amino-functionalized HfO₂(001) (monoclinic phase, μ-NH₂ coverage 3.8/nm², μ-OH coverage 3.8/nm²), reaction HfCl4 → HfCl3* + Cl*, lateral cell area 1.06 nm², under 10 Pa of gas
functional: transition-state theory on rev-vdW-DF2//r²SCAN+rVV10
remark: this method missed its lab check on sticking probabilities; a lower path may exist; the slab has a lower form; with estimated vibrations
log10(k/s⁻¹) from the adsorbed state at 250 °C: -2.8